Calculated properties

| crystal | space group | method | energy of formation [eV/atom] |
|---|---|---|---|
| RhNiAl2 | P4/mmm | PW91 | -0.86 |